| compound | symmetry | system | functional | remark | result |
|---|---|---|---|---|---|
| baddeleyite-type hafnium(IV) oxide | - | H–La defect pair (H_i–La_Hf), charge 0, C1 symmetry | DFT (r2SCAN) | - | length of the defect's H-O bond 0.977 Å; H...O separation between the hydrogen of the defect and the closest acceptor it points towards 1.887 Å; total spin moment m_spin 0 μ_B |
| θ-Al2O3 | C2/m | Mg on Al's site next to interstitial H, charge 0, C1 symmetry | PBEsol at r²SCAN's lattice | - | length of the defect's H-O bond 1.020 Å; H...O separation between the hydrogen of the defect and the closest acceptor it points towards 1.655 Å |
| MgO (magnesium monoxide) | - | H–Na defect pair (H_i–Na_Mg), charge 0, Cs symmetry | PBEsol at r²SCAN's lattice | - | length of the defect's H-O bond 0.983 Å; H...O separation between the hydrogen of the defect and the closest acceptor it points towards 2.242 Å; length of the defect's Na-H bond 1.798 Å |
| hexagonal La2O3 | P-3m1 | Si on La's site next to interstitial H, charge +2, C1 but nearly Cs symmetry | RPBE at r²SCAN's lattice | may depend on the cell's size and k-points | length of the defect's H-O bond 0.981 Å; H...O separation between the hydrogen of the defect and the closest acceptor it points towards 2.076 Å; average distance between the defect Si atom and 4 neighboring O atoms 1.667 Å |